{"formula": "a-InGaZnO4 (cooling rate 270 K/ps)", "case": "H atom (of a hydroxyl; nearest O at 1.016 and 1.57 Å; its O has Ga at 1.91 Å (which has 3 O), In at 2.31 Å (6 O), In at 2.44 Å (5 O)) at interstitial H (charge -1; as a hydroxyl; nearest metals Ga at 2.3 Å, Ga at 2.6 Å, In at 2.9 Å, Ga at 2.9 Å and Zn at 3.0 Å)", "xc": "HSE06 on r2SCAN geometries", "remark": "such values missed their lab check, which had only other elements; a learned potential made the glass; metals trap two of the electrons, and in HSE06 such forms are almost never as stable as charge +1; includes a lasting rearrangement of the glass", "²H C_Q [MHz]": 0.165, "quadrupolar asymmetry parameter ηQ": 0.11}